First-principles data

Within SOGGA, a neutral Cu vacancy (12-fold site) in Ag2Cu in P-3m1 (36-atom cell) is found to have a near-Fermi-level density of states (DOS, window half-width ≈ 0.4 eV) of 0.288 states/eV per atom. Within vdW-DF-C09, YPd8Ga4 in C2/m is found to have a near-Fermi-level density of states (DOS, window half-width ≈ 0.4 eV) of 0.410 states/eV per atom. Sn6Ge5Si in P3m1 was studied in r²SCAN, where its near-Fermi-level density of states (DOS, window half-width ≈ 0.4 eV) equals 0.139 states/eV per atom. Ca_Sr (15-fold site) in Sr3PtSn3 in P-1 (site fraction 1/12) was studied in rev-vdW-DF2, where its near-Fermi-level density of states (DOS, window half-width ≈ 0.4 eV) equals 0.431 states/eV per atom. Zn_Mg in Ca3Mg2Ag in P4/mmm (site fraction 1/8) was studied in GGA-PBEsol, where its near-Fermi-level density of states (DOS, window half-width ≈ 0.4 eV) equals 0.752 states/eV per atom. Within TM, neutral V_Nb in NbNi2Al3 in P4/mmm (24-atom simulation cell) is found to have a near-Fermi-level density of states (DOS, window half-width ≈ 0.4 eV) of 0.476 states/eV per atom. Within DFT-LDA, Fe6NiPtN2 in Fm-3m is found to have a near-Fermi-level density of states (DOS, window half-width ≈ 0.4 eV) of 1.004 states/eV per atom, a spin polarisation of the electronic states near the Fermi level of -55.18 % and a highest spin moment of any atom of 2.412 μB. MoVSe4 in P-6m2 was studied in r2SCAN+D3(BJ), where its near-Fermi-level density of states (DOS, window half-width ≈ 0.4 eV) equals 0.177 states/eV per atom, its spin polarisation of the electronic states near the Fermi level equals 8.13 % and its highest spin moment of any atom equals 1.110 μB. Within r2SCAN+SOC, Ba_Sr in SrRuIr2Ga4 in R-3m (site fraction 1/4) is found to have a near-Fermi-level density of states (DOS, window half-width ≈ 0.4 eV) of 0.388 states/eV per atom. Zr2MoSi6 in C222 was studied in r²SCAN, where its near-Fermi-level density of states (DOS, window half-width ≈ 0.4 eV) equals 0.264 states/eV per atom. Ti_Nb in NbSi2 in P3112 (site fraction 1/9) was studied in r²SCAN, where its near-Fermi-level density of states (DOS, window half-width ≈ 0.4 eV) equals 0.297 states/eV per atom. Within r2SCAN+SOC, AgAuCuGa2 in Fmm2 is found to have a near-Fermi-level density of states (DOS, window half-width ≈ 0.4 eV) of 0.285 states/eV per atom.